First-principles data

compound  system  method  remark  Zn 2p XPS binding energy shift vs. the mean over Zn atoms in the defect-free film [eV]
amorphous Ga-Zn-O with Ga:Zn = 1:5  Zn atom (neighbours O at 1.89, 1.97 and 2.12 Å; H at 1.62 Å; nearest metal Zn at 2.77 Å; 1.62 Å from the defect) at interstitial H (charge -1; as H on metal; nearest metals Zn at 1.6 Å, Zn at 1.8 Å, Zn at 3.0 Å, Zn at 3.0 Å and Zn at 3.2 Å)  LAK ΔSCF on r2SCAN geometries  not checked against measurements; a learned potential made the glass; usually not the lowest form at this charge; without the cell's charged background, about 0.2 eV higher per unit of positive charge  -0.01
amorphous Ga-Zn-O with Ga:Zn = 1:2  Zn atom (with a share of the trapped electrons; neighbours O at 1.86 and 2.18 Å; nearest metal Ga at 2.42 Å; 2.61 Å from the defect) at interstitial H (charge -1; as a hydroxyl; nearest metals Ga at 2.5 Å, Zn at 2.6 Å, Zn at 2.7 Å, Zn at 2.8 Å and Ga at 2.8 Å)  r2SCAN ΔSCF  not checked against measurements; a learned potential made the glass; metals trap two of the electrons, and in HSE06 such forms are almost never as stable as charge +1; without the cell's charged background, about 0.2 eV higher per unit of positive charge  0.54